Computed values

Task: estimate the DFT-LDA result for a (10-10)-oriented surface of Mg5Pb (P-62m) (4.8-Å-thick slab) (remark: doubtful: it includes the strain energy of another functional's geometry).
Answer: γ_surf 0.78 J m⁻²

Q: What does SevenNet-l3i5 (machine-learned potential) give for a (100)-oriented surface of Th2S3-type dititanium trioxide (15.6-Å-thick slab)?
A: The γ_surf is 1.32 J m⁻².

Task: estimate the PW91 result for a (010)-oriented surface of germanium(IV) selenide (Fdd2) (10.1-Å-thick slab) (remark: doubtful: it includes the strain energy of another functional's geometry).
Answer: γ_surf 0.20 J m⁻²

Q: What does GGA-PBEsol give for a (11-20)-oriented surface of HgZnS2 (P3m1) (3.9-Å-thick slab)?
A: The γ_surf is 0.23 J m⁻².

Q: What does GGA-PBEsol give for a (001)-oriented surface of lanthanum orthoniobate (I41/a) (5.7-Å-thick slab)?
A: The γ_surf is 0.70 J m⁻².

Task: estimate the rigid-ion Morse (force field) result for the (100) surface of BaCaZr2O6 (Imm2) (8.8 Å film).
Answer: γ_surf 2.01 J m⁻²

Task: estimate the PET-OMAD-S (machine-learned potential) result for a (101)-oriented surface of Mg2Zn (I4/mmm) (6.2-Å-thick slab).
Answer: γ_surf 0.86 J m⁻²

Q: What does GGA-PBE give for a (10-10)-oriented surface of HfTi2N3 (P-3m1) (8.0-Å-thick slab)?
A: The γ_surf is 2.51 J m⁻².

Q: What does GGA-PBEsol give for a (11-20)-oriented surface of cadmium(II) selenide (P63/mmc) (4.1-Å-thick slab)?
A: The γ_surf is 0.18 J m⁻².

Q: What does GGA-PBE give for a (100)-oriented surface of Fe2Co5 (C2/m) (12.2-Å-thick slab) (remark: doubtful: it includes the strain energy of another functional's geometry)?
A: The γ_surf is 2.31 J m⁻².

Q: What does MACE-MPA-0 (machine-learned potential) give for a (11-20)-oriented surface of Ni2Al5 (R-3m) (7.0-Å-thick slab)?
A: The γ_surf is 1.22 J m⁻².

Task: estimate the GGA-PBEsol result for a (110)-oriented surface of CuSn4 (Ccce) (11.1-Å-thick slab).
Answer: γ_surf 0.57 J m⁻²